Computed values

OFR2 gives Cr$_6$RuPd (Pm$\bar{3}$) (remark: doubtful: it includes the strain energy of another functional's geometry) an E$_f$ of 0.20 eV atom⁻¹. MACE-MPA-0 (machine-learned potential) gives coesite (SiO$_2$) an E$_f$ of -2.94 eV atom⁻¹. As measured, it has a formation enthalpy of -906.9 kJ/mol (coesite, 298 K, assessed from calorimetry and phase equilibria). AM05 gives NbNi$_7$ (P$\bar{6}$m2) (remark: doubtful: it includes the strain energy of another functional's geometry) an E$_f$ of -0.13 eV atom⁻¹. DFT-HSE06 predicts that TaIr$_3$ (I4/mmm) has an E$_f$ of -0.77 eV atom⁻¹. DFT-r2SCAN gives SnGe$_2$SSe$_2$ (P3m1) (remark: doubtful: it includes the strain energy of another functional's geometry) an E$_f$ of -0.23 eV atom⁻¹. DFT-PBEsol gives Y$_2$Pd$_2$O$_5$ (P4$_2$/m) an E$_f$ of -2.26 eV atom⁻¹. BLYP gives Cu2ZnGeTe4 (Aem2) (remark: doubtful: it includes the strain energy of another functional's geometry) an E$_f$ of -0.09 eV atom⁻¹. DFT-PBEsol gives W$_3$Pt$_2$Ni (P4/mmm) an E$_f$ of -0.14 eV atom⁻¹.